SiGe5N8 in Cc
functional: DFT-r2SCAN
maximum zone-centre vibrational frequency of the computational cell: 950.2 cm-1
ΔE_mix vs. P31c Si3N4 and P31c Ge3N4: 0.439 meV atom⁻¹

potassium lutetium sulfide (KLuS2) in No. 164
functional: DFT-r2SCAN
maximum zone-centre vibrational frequency of the computational cell: 286.4 cm-1

BaCa8AsP5 in No. 1
functional: DFT-PBEsol
maximum zone-centre vibrational frequency of the computational cell: 281.1 cm-1
ΔE_mix vs. R-3 BaCa8As6 and R-3 BaCa8P6: 1.014 meV atom⁻¹
directional harmonic mean hole mass ⟨1/mh*⟩⁻¹: 0.603 m₀

SnPb3SSe2Te in No. 25
functional: DFT-r2SCAN
maximum zone-centre vibrational frequency of the computational cell: 187.5 cm-1

CaZnBiH in No. 156
functional: DFT-PBEsol
maximum zone-centre vibrational frequency of the computational cell: 1349 cm-1

GaSc3AlN5 in P1
functional: DFT-r2SCAN
maximum zone-centre vibrational frequency of the computational cell: 651.5 cm-1
ΔE_mix vs. I-4 GaAl4N5 and I-4 GaSc4N5: 35.45 meV atom⁻¹

Mn2RuGa3 in P4/mmm
functional: PET-OMat-S (machine-learned potential)
remark: doubtful: it relaxed to a cell whose proportions differ from the given one's by over 8%
maximum zone-centre vibrational frequency of the computational cell: 237.8 cm-1

PbGeSi4 in No. 8
functional: DFT-HSE06
maximum zone-centre vibrational frequency of the computational cell: 510.4 cm-1

Ca3Nb2O8 in No. 12
functional: DFT-HSE06
maximum zone-centre vibrational frequency of the computational cell: 908.5 cm-1

Na3TaSe2S2 in No. 42
functional: DFT-r2SCAN
maximum zone-centre vibrational frequency of the computational cell: 419.1 cm-1
ΔE_mix vs. I-42m Na3TaS4 and I-42m Na3TaSe4: 0.875 meV atom⁻¹

CsRbLiBi in No. 11
functional: DFT-r2SCAN
maximum zone-centre vibrational frequency of the computational cell: 414.9 cm-1

pyrite-type titanium dioxide
functional: vdW-DF3-opt2
maximum zone-centre vibrational frequency of the computational cell: 670.4 cm-1

K2BaW2O8 in R-3m
functional: DFT-r2SCAN
maximum zone-centre vibrational frequency of the computational cell: 950.5 cm-1

cadmium pyroarsenate (Cd2As2O7) in No. 15
functional: DFT-PBEsol
maximum zone-centre vibrational frequency of the computational cell: 908.0 cm-1

Mg2OS in I-42d
functional: HISS
maximum zone-centre vibrational frequency of the computational cell: 504.4 cm-1

Ir4P4Te3S in No. 146
functional: DFT-HSE06
maximum zone-centre vibrational frequency of the computational cell: 417.9 cm-1
ΔE_mix vs. P213 IrPTe and P213 IrPS: 67.09 meV atom⁻¹